| crystal | case | method | remark | result |
|---|---|---|---|---|
| (OH + H)/Si(100)-(2×1) (1 OH and 1 H per dimer, all OH on the same side of the row) | reaction Si-H* + MoCl5 → Si-Cl* + MoHCl4, in-plane cell area 1.18 nm² | rev-vdW-DF2//r²SCAN+rVV10 | not checked against measurements | reaction energy (from the separated reactants to the adsorbed products) -0.67 eV; reaction energy (from the separated reactants to the separated products) -0.15 eV; desorption energy of the gaseous product 0.52 eV |
| clean (111) facet of Cu | reaction Ru(chd)(CO)3 → Ru(chd)(CO)2* + CO* (Ru(chd)(CO)3 = tricarbonyl(1,3-cyclohexadiene)ruthenium) at a full inhibitor layer of acetylacetone (enol) (bound by Hacac → C5H7O2* + ½ H2; 2.7 per nm²), in-plane cell area 1.48 nm² | r²SCAN+rVV10 | not checked against measurements; the inhibitors move aside, over an unknown barrier | reaction energy (from the separated reactants to the adsorbed products) -1.24 eV |
| a-SiO2 (4.1 OH/nm²) | reaction Mo(MeCp)(CO)2(NO) → Mo(MeCp)(CO)(NO)* + CO (Mo(MeCp)(CO)2(NO) = dicarbonyl(methylcyclopentadienyl)(nitrosyl)molybdenum) at a full inhibitor layer of acetic acid (bound by AcOH + OH* → C2H3O2* + H2O; 3.4 per nm²), less one molecule per cell,, in-plane cell area 1.45 nm² | HSE06-D3(BJ)//r²SCAN+rVV10 | not checked against measurements; one patch of a glass that a learned potential made; the slab has a lower form | reaction energy (from the separated reactants to the adsorbed products) 0.86 eV; reaction energy (from the separated reactants to the separated products) 0.99 eV |
| clean (110) facet of W | reaction C9H13O3Si* + H2O → SiPh(OMe)3 + OH* at a full inhibitor layer of trimethoxy(phenyl)silane (bound by SiPh(OMe)3 → SiC9H13O3* + ½ H2; 1.3 per nm²), in-plane cell area 1.48 nm² | rev-vdW-DF2//r²SCAN+rVV10 | r2SCAN+rVV10 missed its lab check on layers' densities and losses; some of the layer's molecules broke further as it was packed | reaction energy (from the separated reactants to the adsorbed products) -1.38 eV; reaction energy (from the separated reactants to the separated products) 1.72 eV; desorption energy of the gaseous product 3.11 eV |